Relaxed structures from a DFT study of vanadium (V, which isn't a vacancy) on Zn's site in ZnO (P63mc)

They can include metastable forms and reference structures, such as a clean host or a free molecule. Learned potentials proposed many of the starting structures, and made any amorphous part.

A periodic cell (O150VZn149, charge +3), relaxed in HSE06:
300
Lattice="16.2469 0 0 -8.1234 14.0702 0 0 0 15.663" pbc="T T T"
Zn 0.012 1.88 0.001
Zn 6.486 1.88 0.001
Zn 9.737 1.882 0.033
Zn 13.008 1.882 0.033
Zn -1.615 4.698 0.001
Zn 8.113 4.698 0.001
Zn 11.372 4.702 0.01
Zn 1.622 10.305 0.001
Zn 4.876 10.305 0.001
Zn -0.011 13.126 0.01
Zn 3.249 13.12 0.033
Zn 6.508 13.126 0.01
O 0.004 1.878 1.99
O 3.249 1.878 1.976
O 6.493 1.878 1.99
O 9.739 1.881 2.035
O 13.006 1.881 2.035
O -1.621 4.693 1.99
O 1.626 4.691 1.973
O 4.872 4.691 1.973
O 8.119 4.693 1.99
O 11.372 4.694 2.002
O -3.248 7.505 1.977
O 0.001 7.503 1.975
O 3.249 7.502 1.973
O 6.496 7.503 1.975
O 9.746 7.505 1.977
O -4.875 10.318 1.97
O -1.625 10.316 1.977
O 1.623 10.313 1.99
O 4.874 10.313 1.99
O 8.123 10.316 1.977
O -6.498 13.133 1.977
O -3.252 13.133 1.977
O -0.004 13.13 2.002
O 3.249 13.122 2.035
O 6.502 13.13 2.002
Zn 1.635 0.935 2.596
Zn 4.862 0.935 2.596
Zn 8.092 0.93 2.597
Zn 11.372 0.938 2.559
Zn 14.652 0.93 2.597
Zn 0.011 3.759 2.597
Zn 3.249 3.754 2.592
Zn 6.486 3.759 2.597
Zn 9.739 3.782 2.597
Zn 13.006 3.782 2.597
Zn -1.622 6.577 2.596
Zn 1.626 6.565 2.592
Zn 4.871 6.565 2.592
Zn 8.12 6.577 2.596
Zn 11.372 6.587 2.596
Zn -3.254 9.382 2.592
Zn -0.008 9.372 2.596
Zn 3.249 9.366 2.597
Zn 6.506 9.372 2.596
Zn 9.752 9.382 2.592
Zn -4.875 12.19 2.592
Zn -1.643 12.184 2.596
Zn 1.602 12.172 2.597
Zn 4.896 12.171 2.597
Zn 8.141 12.184 2.596
O 1.624 0.936 4.589
O 4.874 0.936 4.589
O 8.121 0.935 4.621
O 11.372 0.938 4.617
O 14.623 0.935 4.621
O 0 3.752 4.59
O 3.249 3.752 4.582
O 6.498 3.752 4.59
O 9.749 3.755 4.621
O 12.996 3.755 4.621
O -1.626 6.567 4.589
O 1.625 6.566 4.582
O 4.873 6.566 4.582
O 8.124 6.567 4.589
O 11.372 6.573 4.589
O -3.252 9.381 4.582
O -0.002 9.381 4.589
O 3.249 9.379 4.59
O 6.5 9.381 4.589
O 9.749 9.381 4.582
O -4.875 12.192 4.582
O -1.631 12.191 4.589
O 1.621 12.194 4.621
O 4.877 12.194 4.621
O 8.129 12.191 4.589
Zn 9.731 1.886 5.042
Zn 13.014 1.886 5.042
Zn 3.249 13.112 5.042
Zn 0.025 1.888 5.2
Zn 3.249 1.882 5.197
Zn 6.473 1.888 5.2
Zn -1.602 4.706 5.2
Zn 1.632 4.695 5.202
Zn 4.865 4.695 5.202
Zn 8.1 4.706 5.2
Zn 11.372 4.721 5.197
Zn -3.246 7.514 5.201
Zn 0.004 7.501 5.197
Zn 3.249 7.494 5.202
Zn 6.493 7.501 5.197
Zn 9.744 7.514 5.201
Zn -4.874 10.318 5.202
Zn -1.632 10.31 5.201
Zn 1.622 10.29 5.2
Zn 4.876 10.29 5.2
Zn 8.13 10.31 5.201
Zn -6.489 13.13 5.201
Zn -3.26 13.13 5.201
Zn -0.027 13.117 5.197
Zn 6.525 13.116 5.197
O -0.02 1.883 7.197
O 3.249 1.884 7.188
O 6.518 1.883 7.197
O -1.629 4.669 7.197
O 1.622 4.689 7.193
O 4.876 4.689 7.193
O 8.127 4.669 7.197
O 11.372 4.685 7.197
O -3.243 7.498 7.192
O 0.007 7.5 7.188
O 3.249 7.506 7.193
O 6.491 7.5 7.188
O 9.741 7.498 7.192
O -4.874 10.318 7.192
O -1.617 10.315 7.192
O 1.64 10.332 7.197
O 4.858 10.332 7.197
O 8.114 10.315 7.192
O -6.501 13.141 7.192
O -3.248 13.141 7.192
O 0.003 13.134 7.198
O 6.494 13.134 7.197
O 9.962 1.752 7.302
O 12.783 1.752 7.302
O 3.249 13.379 7.302
Zn 1.643 0.941 7.815
Zn 4.855 0.941 7.816
V 11.372 0.938 7.847
Zn 0.018 3.763 7.834
Zn 3.249 3.759 7.82
Zn 6.479 3.763 7.834
Zn -1.613 6.581 7.816
Zn 1.63 6.562 7.82
Zn 4.867 6.562 7.82
Zn 8.11 6.581 7.816
Zn 11.372 6.611 7.822
Zn -3.251 9.381 7.815
Zn -0.007 9.362 7.816
Zn 3.249 9.358 7.834
Zn 6.505 9.362 7.816
Zn 9.749 9.381 7.815
Zn -4.875 12.192 7.815
Zn -1.664 12.171 7.822
Zn 8.162 12.171 7.822
Zn 7.997 0.869 7.874
Zn 14.748 0.868 7.874
Zn 9.744 3.896 7.874
Zn 13 3.896 7.874
Zn 1.501 12.119 7.874
Zn 4.997 12.119 7.874
O 11.372 0.938 9.563
O 1.62 0.936 9.797
O 4.878 0.936 9.797
O 8.133 0.932 9.813
O 14.612 0.932 9.813
O -0.01 3.747 9.813
O 3.249 3.75 9.803
O 6.507 3.747 9.813
O 9.757 3.746 9.813
O 12.987 3.746 9.813
O -1.629 6.563 9.797
O 1.622 6.567 9.803
O 4.875 6.567 9.803
O 8.127 6.563 9.797
O 11.372 6.556 9.801
O -3.249 9.38 9.798
O 0 9.385 9.797
O 3.249 9.391 9.813
O 6.498 9.385 9.797
O 9.747 9.38 9.798
O -4.875 12.195 9.798
O -1.616 12.199 9.801
O 1.624 12.206 9.813
O 4.873 12.205 9.813
O 8.114 12.199 9.801
Zn 3.249 1.876 10.433
Zn 1.631 4.694 10.436
Zn 4.867 4.694 10.436
Zn -3.249 7.512 10.436
Zn 0 7.504 10.433
Zn 3.249 7.497 10.436
Zn 6.498 7.504 10.433
Zn 9.747 7.512 10.435
Zn -4.875 10.318 10.429
Zn -1.632 10.314 10.436
Zn 8.13 10.314 10.436
Zn -6.492 13.128 10.436
Zn -3.257 13.128 10.436
Zn 0.035 1.885 10.459
Zn 6.463 1.885 10.459
Zn 9.617 1.951 10.516
Zn 13.127 1.951 10.516
Zn -1.6 4.717 10.459
Zn 8.098 4.717 10.459
Zn 11.372 4.719 10.484
Zn 1.614 10.283 10.459
Zn 4.884 10.283 10.459
Zn 3.249 12.981 10.516
Zn -0.025 13.118 10.484
Zn 6.523 13.118 10.484
O -0.013 1.872 12.427
O 3.249 1.874 12.412
O 6.511 1.872 12.427
O 9.763 1.867 12.432
O 12.982 1.867 12.432
O -1.634 4.681 12.427
O 1.621 4.688 12.415
O 4.877 4.688 12.415
O 8.132 4.681 12.427
O 11.372 4.681 12.443
O -3.251 7.5 12.414
O -0.002 7.505 12.412
O 3.249 7.508 12.415
O 6.5 7.505 12.412
O 9.748 7.5 12.414
O -4.875 10.318 12.41
O -1.622 10.321 12.414
O 1.627 10.33 12.427
O 4.87 10.33 12.427
O 8.12 10.321 12.414
O -6.503 13.134 12.414
O -3.246 13.134 12.414
O 0.007 13.136 12.443
O 3.249 13.15 12.432
O 6.491 13.136 12.443
Zn 3.249 3.752 13.043
Zn 1.624 6.566 13.043
Zn 4.874 6.566 13.043
Zn -3.251 9.381 13.041
Zn 9.749 9.381 13.041
Zn -4.875 12.192 13.041
Zn 1.629 0.936 13.051
Zn 4.868 0.936 13.051
Zn 8.111 0.933 13.09
Zn 11.372 0.938 13.115
Zn 14.634 0.933 13.09
Zn 0.005 3.755 13.058
Zn 6.493 3.755 13.058
Zn 9.746 3.765 13.09
Zn 12.999 3.765 13.09
Zn -1.624 6.572 13.051
Zn 8.122 6.572 13.051
Zn 11.372 6.579 13.058
Zn -0.005 9.377 13.051
Zn 3.249 9.374 13.058
Zn 6.503 9.377 13.051
Zn -1.636 12.188 13.058
Zn 1.614 12.186 13.09
Zn 4.884 12.186 13.09
Zn 8.134 12.188 13.058
O 1.623 0.938 15.031
O 4.875 0.938 15.031
O -0.003 3.751 15.037
O 3.249 3.751 15.025
O 6.5 3.751 15.037
O -1.626 6.565 15.031
O 1.623 6.567 15.025
O 4.874 6.567 15.025
O 8.124 6.565 15.031
O 11.372 6.564 15.038
O -3.249 9.38 15.023
O 0 9.381 15.031
O 3.249 9.382 15.037
O 6.497 9.381 15.031
O 9.747 9.38 15.023
O -4.875 12.195 15.023
O -1.623 12.195 15.038
O 8.121 12.195 15.038
O 8.128 0.939 15.062
O 11.372 0.938 15.086
O 14.616 0.939 15.062
O 9.749 3.747 15.062
O 12.996 3.747 15.062
O 1.628 12.198 15.062
O 4.87 12.198 15.062
Zn 1.629 4.693 15.65
Zn 4.869 4.693 15.65
Zn 3.249 7.498 15.65
Zn -4.875 10.318 15.646
Zn 3.249 1.878 15.652
Zn -3.248 7.509 15.654
Zn 0.002 7.503 15.652
Zn 6.496 7.503 15.652
Zn 9.746 7.509 15.654
Zn -1.629 10.314 15.653
Zn 8.127 10.314 15.653
Zn -6.494 13.131 15.654
Zn -3.256 13.131 15.654

A periodic cell (O150VZn149, charge +2, net moment 1 μB), relaxed in HSE06:
300
Lattice="16.2469 0 0 -8.1234 14.0702 0 0 0 15.663" pbc="T T T"
Zn 3.249 1.881 0.003
Zn -3.249 7.497 0
Zn 9.746 7.497 0
Zn -4.875 10.31 0.027
Zn -1.621 10.315 0.006
Zn 8.118 10.315 0.006
Zn -6.505 13.135 0.025
Zn -3.245 13.135 0.025
O 0 1.877 1.986
O 3.249 1.877 1.995
O 6.498 1.876 1.986
O 9.748 1.876 1.975
O 12.996 1.876 1.975
O -1.626 4.689 1.977
O 1.623 4.691 1.977
O 4.874 4.691 1.977
O 8.123 4.689 1.977
O 11.372 4.689 1.976
O -3.25 7.503 1.99
O -0.001 7.503 1.978
O 3.249 7.505 1.973
O 6.498 7.503 1.978
O 9.747 7.503 1.99
O -4.875 10.313 2.023
O -1.626 10.318 1.999
O 1.624 10.319 1.978
O 4.873 10.319 1.978
O 8.123 10.318 1.999
O -6.501 13.133 2.02
O -3.249 13.133 2.02
O -0.001 13.132 1.987
O 3.249 13.133 1.976
O 6.498 13.132 1.988
Zn 8.129 0.943 2.597
Zn 11.372 0.939 2.595
Zn 14.615 0.943 2.597
Zn 1.62 0.955 2.605
Zn 4.878 0.955 2.605
Zn -0.002 3.758 2.598
Zn 3.249 3.765 2.597
Zn 6.499 3.758 2.598
Zn 9.748 3.751 2.596
Zn 12.996 3.751 2.596
Zn -1.62 6.56 2.599
Zn 1.627 6.568 2.596
Zn 4.871 6.568 2.596
Zn 8.117 6.56 2.599
Zn 11.372 6.557 2.599
Zn -3.237 9.366 2.607
Zn 0.01 9.374 2.598
Zn 3.249 9.378 2.595
Zn 6.487 9.374 2.598
Zn 9.734 9.366 2.607
Zn -4.875 12.193 2.595
Zn -1.609 12.191 2.605
Zn 1.63 12.193 2.597
Zn 4.867 12.193 2.597
Zn 8.106 12.191 2.605
O 1.626 0.937 4.614
O 4.872 0.937 4.614
O 8.122 0.94 4.589
O 11.372 0.939 4.585
O 14.622 0.94 4.589
O 0.001 3.753 4.589
O 3.249 3.757 4.589
O 6.496 3.753 4.589
O 9.747 3.752 4.585
O 12.997 3.752 4.585
O -1.624 6.566 4.59
O 1.625 6.568 4.585
O 4.872 6.568 4.585
O 8.121 6.566 4.59
O 11.372 6.565 4.591
O -3.252 9.38 4.621
O 0.002 9.379 4.59
O 3.249 9.38 4.585
O 6.496 9.379 4.59
O 9.749 9.38 4.621
O -4.875 12.188 4.632
O -1.628 12.195 4.616
O 1.623 12.195 4.589
O 4.874 12.195 4.589
O 8.125 12.195 4.616
Zn -4.875 10.298 5.123
Zn -6.513 13.142 5.131
Zn -3.237 13.142 5.131
Zn -0.015 1.888 5.205
Zn 3.249 1.9 5.205
Zn 6.512 1.888 5.205
Zn 9.753 1.879 5.205
Zn 12.991 1.879 5.205
Zn -1.628 4.688 5.204
Zn 1.622 4.698 5.206
Zn 4.875 4.698 5.206
Zn 8.125 4.687 5.204
Zn 11.372 4.682 5.206
Zn -3.248 7.481 5.207
Zn 0.004 7.5 5.206
Zn 3.249 7.505 5.207
Zn 6.493 7.5 5.206
Zn 9.745 7.481 5.207
Zn -1.606 10.309 5.204
Zn 1.631 10.318 5.205
Zn 4.867 10.318 5.205
Zn 8.104 10.309 5.204
Zn 0.017 13.142 5.202
Zn 3.249 13.136 5.203
Zn 6.48 13.142 5.202
O 0.008 1.859 7.199
O 3.249 1.877 7.2
O 6.489 1.859 7.199
O 9.745 1.875 7.195
O 12.999 1.875 7.195
O -1.629 4.687 7.194
O 1.62 4.689 7.195
O 4.878 4.689 7.195
O 8.126 4.687 7.194
O 11.372 4.691 7.196
O -3.262 7.516 7.201
O -0.009 7.507 7.196
O 3.249 7.507 7.195
O 6.506 7.507 7.196
O 9.76 7.516 7.201
O -1.636 10.328 7.2
O 1.62 10.327 7.195
O 4.877 10.327 7.195
O 8.133 10.328 7.2
O -6.337 13.077 7.25
O -3.413 13.076 7.249
O -0.025 13.138 7.197
O 3.248 13.137 7.193
O 6.522 13.138 7.197
O -4.874 10.468 7.303
Zn 8.134 0.948 7.831
Zn 11.372 0.943 7.822
Zn 14.61 0.948 7.831
Zn 9.75 3.75 7.823
Zn 12.994 3.75 7.823
Zn -0.006 3.759 7.82
Zn 3.249 3.782 7.824
Zn 6.503 3.759 7.82
Zn 11.372 6.549 7.834
Zn -1.622 6.555 7.821
Zn 1.624 6.57 7.818
Zn 4.873 6.57 7.818
Zn 8.119 6.555 7.821
Zn 0.019 9.371 7.823
Zn 3.249 9.383 7.818
Zn 6.478 9.371 7.823
V -4.875 12.185 7.816
Zn -1.561 12.162 7.848
Zn 1.631 12.199 7.818
Zn 4.866 12.199 7.818
Zn 8.058 12.162 7.848
Zn 1.625 1.019 7.854
Zn 4.872 1.019 7.854
Zn -3.178 9.334 7.857
Zn 9.675 9.334 7.857
O -4.875 12.175 9.627
O 1.635 0.924 9.812
O 4.862 0.924 9.812
O 8.115 0.934 9.811
O 11.372 0.937 9.806
O 14.629 0.934 9.811
O 0.003 3.746 9.803
O 3.249 3.746 9.806
O 6.494 3.746 9.803
O 9.746 3.751 9.807
O 12.998 3.752 9.807
O -1.626 6.568 9.804
O 1.623 6.566 9.803
O 4.874 6.566 9.803
O 8.123 6.568 9.804
O 11.372 6.572 9.814
O -3.251 9.386 9.814
O -0.007 9.384 9.804
O 3.249 9.383 9.802
O 6.504 9.384 9.804
O 9.748 9.386 9.814
O -1.641 12.191 9.803
O 1.617 12.195 9.801
O 4.88 12.195 9.801
O 8.138 12.191 9.803
Zn -0.01 1.886 10.449
Zn 6.507 1.885 10.449
Zn 9.75 1.876 10.436
Zn 12.994 1.876 10.436
Zn -1.624 4.687 10.434
Zn 1.623 4.695 10.436
Zn 4.874 4.695 10.436
Zn 8.121 4.687 10.434
Zn 11.372 4.684 10.437
Zn 0.003 7.502 10.436
Zn 3.249 7.505 10.431
Zn 6.494 7.502 10.436
Zn 1.628 10.317 10.435
Zn 4.869 10.317 10.435
Zn 0.013 13.136 10.447
Zn 3.249 13.132 10.432
Zn 6.484 13.136 10.447
Zn 3.249 1.894 10.465
Zn -3.244 7.482 10.452
Zn 9.741 7.482 10.452
Zn -4.875 10.233 10.483
Zn -1.61 10.309 10.464
Zn 8.107 10.309 10.464
Zn -6.554 13.159 10.473
Zn -3.196 13.158 10.473
O 0.007 1.868 12.425
O 3.249 1.869 12.434
O 6.49 1.868 12.424
O 9.744 1.873 12.418
O 13 1.873 12.418
O -1.623 4.69 12.416
O 1.625 4.687 12.417
O 4.873 4.687 12.417
O 8.121 4.69 12.416
O 11.372 4.692 12.419
O -3.253 7.512 12.427
O -0.004 7.507 12.417
O 3.249 7.505 12.414
O 6.501 7.507 12.417
O 9.75 7.512 12.427
O -4.875 10.332 12.422
O -1.632 10.321 12.433
O 1.62 10.319 12.416
O 4.877 10.319 12.416
O 8.129 10.322 12.433
O -6.483 13.121 12.416
O -3.267 13.121 12.416
O -0.012 13.128 12.423
O 3.249 13.13 12.415
O 6.509 13.128 12.423
Zn 11.372 0.937 13.043
Zn 0 3.753 13.048
Zn 6.497 3.753 13.048
Zn 9.747 3.751 13.044
Zn 12.997 3.751 13.044
Zn -1.622 6.563 13.05
Zn 1.625 6.567 13.042
Zn 4.872 6.567 13.042
Zn 8.12 6.563 13.05
Zn 3.249 9.38 13.041
Zn 1.625 12.193 13.047
Zn 4.872 12.193 13.047
Zn 1.624 0.94 13.069
Zn 4.873 0.94 13.069
Zn 8.125 0.938 13.052
Zn 14.619 0.939 13.052
Zn 3.249 3.758 13.053
Zn 11.372 6.561 13.056
Zn -3.245 9.375 13.074
Zn 0.005 9.377 13.054
Zn 6.492 9.377 13.054
Zn 9.742 9.375 13.074
Zn -4.875 12.192 13.1
Zn -1.623 12.192 13.071
Zn 8.12 12.192 13.071
O 1.626 0.93 15.048
O 4.871 0.93 15.048
O 8.12 0.936 15.035
O 11.372 0.937 15.027
O 14.624 0.936 15.035
O 0 3.749 15.031
O 3.249 3.749 15.036
O 6.497 3.749 15.031
O 9.747 3.752 15.028
O 12.998 3.752 15.028
O -1.627 6.567 15.033
O 1.623 6.566 15.026
O 4.874 6.566 15.026
O 8.124 6.567 15.033
O 11.372 6.568 15.038
O -0.004 9.382 15.036
O 3.249 9.381 15.026
O 6.501 9.382 15.036
O -1.632 12.195 15.049
O 1.622 12.195 15.03
O 4.876 12.195 15.03
O 8.129 12.195 15.049
O -3.254 9.384 15.052
O 9.752 9.384 15.052
O -4.875 12.192 15.071
Zn 3.249 7.504 15.649
Zn -0.005 1.879 15.66
Zn 6.502 1.879 15.66
Zn 9.75 1.877 15.651
Zn 12.994 1.877 15.651
Zn -1.626 4.688 15.653
Zn 1.623 4.693 15.653
Zn 4.874 4.693 15.653
Zn 8.123 4.688 15.653
Zn 11.372 4.686 15.652
Zn 0.001 7.502 15.654
Zn 6.496 7.502 15.654
Zn 1.627 10.318 15.653
Zn 4.87 10.318 15.653
Zn 0.005 13.134 15.661
Zn 3.249 13.133 15.652
Zn 6.492 13.134 15.661

A periodic cell (O150VZn149, charge +1, net moment 2 μB), relaxed in HSE06:
300
Lattice="16.2469 0 0 -8.1234 14.0702 0 0 0 15.663" pbc="T T T"
Zn -0.029 1.902 0.006
Zn 3.277 1.902 0.006
Zn 1.624 4.7 -0.002
Zn -4.867 10.281 0.006
Zn -1.617 10.313 -0.001
Zn 4.865 10.313 -0.001
Zn 8.115 10.281 0.006
Zn -3.214 13.144 0.006
Zn 6.462 13.144 0.006
O -6.499 13.132 1.891
O 0.003 1.868 1.979
O 3.245 1.868 1.979
O 6.495 1.874 1.978
O 9.748 1.875 1.976
O 13.001 1.874 1.978
O -1.623 4.687 1.977
O 1.624 4.686 1.981
O 4.871 4.687 1.977
O 8.122 4.691 1.976
O 11.373 4.691 1.976
O -3.251 7.508 1.977
O -0.001 7.504 1.978
O 3.249 7.504 1.978
O 6.5 7.508 1.977
O 9.748 7.508 1.978
O -4.88 10.326 1.979
O -1.629 10.32 1.981
O 1.624 10.319 1.978
O 4.877 10.321 1.981
O 8.128 10.326 1.979
O -3.259 13.133 1.98
O -0.004 13.132 1.977
O 3.253 13.132 1.977
O 6.507 13.133 1.979
Zn 4.88 0.942 2.618
Zn 8.125 0.939 2.605
Zn 11.371 0.939 2.605
Zn 14.615 0.942 2.618
Zn 1.624 0.961 2.626
Zn -0.002 3.757 2.612
Zn 3.25 3.757 2.612
Zn 6.5 3.753 2.605
Zn 9.748 3.752 2.602
Zn 12.995 3.753 2.605
Zn -1.625 6.566 2.604
Zn 1.624 6.568 2.606
Zn 4.874 6.566 2.604
Zn 8.123 6.564 2.605
Zn 11.372 6.564 2.605
Zn -3.246 9.377 2.612
Zn 0.001 9.38 2.605
Zn 3.248 9.38 2.606
Zn 6.495 9.377 2.612
Zn 9.748 9.372 2.618
Zn -4.855 12.183 2.626
Zn -1.62 12.193 2.612
Zn 1.624 12.195 2.604
Zn 4.869 12.193 2.612
Zn 8.103 12.183 2.625
O 1.624 0.927 4.59
O 4.869 0.936 4.597
O 8.121 0.938 4.589
O 11.374 0.938 4.589
O 14.626 0.936 4.597
O 0.001 3.746 4.593
O 3.247 3.746 4.593
O 6.497 3.751 4.589
O 9.748 3.752 4.587
O 12.998 3.751 4.589
O -1.626 6.566 4.588
O 1.624 6.564 4.59
O 4.875 6.566 4.589
O 8.123 6.568 4.589
O 11.372 6.568 4.589
O -3.255 9.385 4.593
O -0.002 9.381 4.59
O 3.251 9.381 4.59
O 6.503 9.385 4.593
O 9.748 9.385 4.597
O -4.885 12.2 4.59
O -1.631 12.196 4.593
O 1.624 12.196 4.588
O 4.88 12.196 4.593
O 8.133 12.2 4.589
Zn -0.001 1.876 5.229
Zn 3.249 1.876 5.229
Zn 6.5 1.877 5.218
Zn 9.748 1.877 5.213
Zn 12.995 1.877 5.218
Zn -1.626 4.69 5.216
Zn 1.624 4.691 5.219
Zn 4.874 4.69 5.216
Zn 8.123 4.69 5.213
Zn 11.372 4.69 5.213
Zn -3.25 7.504 5.216
Zn -0.001 7.504 5.214
Zn 3.249 7.504 5.214
Zn 6.498 7.504 5.216
Zn 9.748 7.502 5.218
Zn -4.875 10.318 5.229
Zn -1.624 10.318 5.219
Zn 1.624 10.319 5.214
Zn 4.873 10.318 5.219
Zn 8.123 10.318 5.229
Zn -6.499 13.132 5.25
Zn -3.25 13.133 5.229
Zn 0 13.133 5.216
Zn 3.249 13.133 5.216
Zn 6.498 13.133 5.229
O 0.003 1.873 7.212
O 3.245 1.873 7.212
O 6.496 1.875 7.203
O 9.748 1.876 7.199
O 12.999 1.875 7.203
O -1.624 4.689 7.201
O 1.624 4.689 7.204
O 4.873 4.689 7.201
O 8.123 4.69 7.199
O 11.373 4.69 7.199
O -3.25 7.506 7.201
O -0.001 7.504 7.199
O 3.249 7.504 7.199
O 6.499 7.506 7.201
O 9.748 7.507 7.203
O -4.876 10.324 7.212
O -1.627 10.319 7.203
O 1.624 10.319 7.199
O 4.875 10.319 7.204
O 8.124 10.324 7.212
O -6.499 13.132 7.226
O -3.255 13.131 7.212
O -0.002 13.132 7.201
O 3.25 13.132 7.201
O 6.503 13.131 7.212
Zn 1.624 0.94 7.849
Zn 4.875 0.939 7.832
Zn 8.124 0.939 7.824
Zn 11.371 0.939 7.824
Zn 14.62 0.939 7.832
Zn -0.001 3.754 7.828
Zn 3.249 3.754 7.828
Zn 6.499 3.753 7.824
Zn 9.748 3.752 7.822
Zn 12.996 3.753 7.824
Zn -1.625 6.566 7.823
Zn 1.624 6.568 7.823
Zn 4.873 6.566 7.823
Zn 8.123 6.565 7.824
Zn 11.373 6.565 7.824
Zn -3.248 9.379 7.828
Zn 0.001 9.38 7.823
Zn 3.248 9.38 7.823
Zn 6.497 9.379 7.828
Zn 9.748 9.378 7.832
Zn -4.873 12.193 7.849
Zn -1.623 12.194 7.828
Zn 1.624 12.194 7.823
Zn 4.871 12.194 7.828
Zn 8.121 12.193 7.849
O 1.624 0.936 9.841
O 4.873 0.938 9.822
O 8.123 0.938 9.811
O 11.372 0.938 9.811
O 14.622 0.938 9.822
O -0.001 3.752 9.816
O 3.249 3.752 9.816
O 6.498 3.752 9.811
O 9.748 3.752 9.809
O 12.997 3.752 9.811
O -1.625 6.566 9.81
O 1.624 6.567 9.81
O 4.873 6.567 9.81
O 8.123 6.566 9.811
O 11.372 6.566 9.811
O -3.25 9.38 9.816
O 0 9.38 9.81
O 3.249 9.38 9.81
O 6.499 9.38 9.816
O 9.748 9.38 9.822
O -4.876 12.195 9.841
O -1.625 12.195 9.816
O 1.624 12.194 9.81
O 4.874 12.195 9.816
O 8.125 12.195 9.841
Zn -0.007 1.883 10.439
Zn 3.255 1.883 10.439
Zn 6.504 1.879 10.434
Zn 9.748 1.878 10.432
Zn 12.992 1.879 10.434
Zn -1.628 4.693 10.432
Zn 1.624 4.694 10.433
Zn 4.876 4.693 10.432
Zn 8.124 4.69 10.432
Zn 11.371 4.69 10.432
Zn -3.249 7.501 10.432
Zn 0 7.505 10.432
Zn 3.248 7.505 10.432
Zn 6.497 7.501 10.432
Zn 9.748 7.498 10.434
Zn -4.872 10.309 10.439
Zn -1.622 10.316 10.433
Zn 1.624 10.318 10.432
Zn 4.87 10.316 10.433
Zn 8.12 10.309 10.438
Zn -3.241 13.135 10.439
Zn 0.003 13.133 10.432
Zn 3.245 13.133 10.432
Zn 6.489 13.135 10.439
Zn -6.499 13.132 10.453
O -0.001 1.878 12.437
O 3.25 1.878 12.437
O 6.499 1.877 12.423
O 9.747 1.877 12.42
O 12.996 1.877 12.423
O -1.627 4.691 12.421
O 1.624 4.691 12.422
O 4.875 4.691 12.421
O 8.123 4.69 12.42
O 11.372 4.69 12.42
O -3.25 7.503 12.421
O -0.001 7.504 12.42
O 3.249 7.504 12.42
O 6.499 7.503 12.421
O 9.747 7.503 12.423
O -4.874 10.317 12.437
O -1.624 10.318 12.422
O 1.624 10.319 12.42
O 4.873 10.318 12.422
O 8.122 10.317 12.437
O -3.248 13.132 12.437
O 0 13.134 12.421
O 3.248 13.134 12.421
O 6.496 13.132 12.437
O -6.499 13.132 12.471
Zn 4.883 0.944 13.044
Zn 8.126 0.939 13.043
Zn 11.369 0.939 13.043
Zn 14.612 0.944 13.044
Zn 1.624 0.96 13.013
Zn -0.003 3.766 13.041
Zn 3.251 3.766 13.041
Zn 6.501 3.755 13.043
Zn 9.748 3.752 13.043
Zn 12.994 3.755 13.043
Zn -1.624 6.567 13.042
Zn 1.624 6.57 13.042
Zn 4.872 6.567 13.042
Zn 8.122 6.563 13.043
Zn 11.373 6.563 13.043
Zn -3.239 9.372 13.041
Zn 0.003 9.378 13.042
Zn 3.245 9.378 13.042
Zn 6.488 9.372 13.041
Zn 9.748 9.369 13.043
Zn -4.856 12.183 13.013
Zn -1.613 12.19 13.041
Zn 1.624 12.193 13.042
Zn 4.861 12.19 13.041
Zn 8.104 12.183 13.013
O 4.866 0.934 15.035
O 8.12 0.935 15.031
O 11.375 0.935 15.031
O 14.629 0.934 15.035
O 0.006 3.747 15.032
O 3.242 3.747 15.032
O 6.494 3.752 15.031
O 9.748 3.752 15.03
O 13.001 3.752 15.031
O -1.624 6.567 15.03
O 1.624 6.566 15.03
O 4.872 6.567 15.03
O 8.122 6.57 15.031
O 11.374 6.57 15.031
O -3.251 9.388 15.032
O -0.001 9.38 15.03
O 3.249 9.38 15.03
O 6.499 9.388 15.032
O 9.748 9.389 15.035
O -1.633 12.191 15.032
O 1.624 12.192 15.03
O 4.881 12.191 15.032
O 1.624 0.88 15.06
O -4.925 12.223 15.06
O 8.173 12.223 15.059
V -6.499 13.132 15.63
Zn 6.506 1.881 15.656
Zn 9.748 1.876 15.654
Zn 12.989 1.881 15.656
Zn -1.627 4.695 15.656
Zn 4.875 4.695 15.656
Zn 8.123 4.69 15.654
Zn 11.372 4.69 15.654
Zn -3.247 7.5 15.656
Zn 0.001 7.505 15.657
Zn 3.247 7.505 15.657
Zn 6.495 7.5 15.656
Zn 9.748 7.496 15.656
Zn 1.624 10.316 15.657
Zn 0.004 13.131 15.656
Zn 3.244 13.131 15.656
